First-principles data

crystal & case & functional & remark & result \\
\hline
interstitial oxygen near the interface between amorphous HfO$_2$ and the underlying amorphous InGa$_3$Zn$_2$O$_8$ & 2.5 Å inside amorphous HfO$_2$ from interface 1, 2×Hf + 1×O bonding in charge state +2, 3×Hf + 1×Zn in charge state -2 & HSE06 hybrid DFT & one site in one model; includes a wider rearrangement of the stack; the defect moves or rebonds away from this site; this method missed its lab check & transition level above valence band of amorphous InGa3Zn2O8 (0/-2) 2.43 eV; transition level below conduction band of amorphous InGa3Zn2O8 (0/-2) 0.43 eV; transition level above valence band of amorphous HfO2 (0/-2) 1.89 eV; transition level below conduction band of amorphous HfO2 (0/-2) 3.67 eV \\
V_O with added N near the a-Al$_2$O$_3$/a-InGa$_3$Zn$_2$O$_8$ interface & d$_{int}$ = 1.2 Å (in a-Al$_2$O$_3$, from interface #1) & TASK & one site in one model; the glass itself may hold the carrier; the passivant doesn't stay bonded at the defect; includes a wider rearrangement of the stack; an unsure charge correction; the same calculation in HSE06 missed its lab check & transition level above valence band of amorphous InGa3Zn2O8 (+4/+1) 0.73 eV \\